First-principles data

cadmium lead oxide CdPbO2 (Pmm2), at 8 gigapascals by r2SCAN+D3(BJ) (remark: doubtful) => reciprocal of the direction-averaged inverse hole effective mass 1.690 m_e
2H-aluminum phosphide by DFT (PBEsol) => reciprocal of the direction-averaged inverse hole effective mass 0.443 m_e
Ag2HfTeO6 (R3) by DFT (PBEsol) (remark: doubtful) => reciprocal of the direction-averaged inverse hole effective mass 2.394 m_e
MgAg2SiTe3S (P1) by DFT (PBEsol) => reciprocal of the direction-averaged inverse hole effective mass 0.270 m_e, isotropic shear modulus μ (Hill approximation) 14.64 GPa, VRH-averaged elastic modulus E 39.72 GPa, Poisson's ratio (Hill) 0.357, aggregate compressional wave velocity VP 3.583 km s⁻¹
BTe (Fmm2), [010]–[100] shear strain: +2.25% by HSE06 hybrid DFT (remark: doubtful) => reciprocal of the direction-averaged inverse hole effective mass 0.280 m_e
barium copper gold arsenide Ba4CuAuAs2 (P4/mmm) by r2SCAN meta-GGA => reciprocal of the direction-averaged inverse hole effective mass 0.210 m_e
arsenic selenide (As2Se3) (C2/m) by rev-vdW-DF2 => reciprocal of the direction-averaged inverse hole effective mass 0.259 m_e
sodium lithium iodide Na4LiI5 (R-3m), -1% equibiaxial strain in (11-20) by r2SCAN meta-GGA => reciprocal of the direction-averaged inverse hole effective mass 0.966 m_e, strain energy 0.694 meV/atom, mean in-plane stress σ∥ (positive = tensile) -0.359 GPa
HfZr2S3Se3 (R3) by MS1 => reciprocal of the direction-averaged inverse hole effective mass 0.380 m_e
lead magnesium sulfide Pb3MgS4 (Pmn21) by r2SCAN meta-GGA => reciprocal of the direction-averaged inverse hole effective mass 0.199 m_e
germania (GeO2) (I41/amd) by DFT (PBEsol) => reciprocal of the direction-averaged inverse hole effective mass 2.303 m_e
carbon ditelluride (CTe2) (P42/mnm) by r2SCAN-L => reciprocal of the direction-averaged inverse hole effective mass 0.769 m_e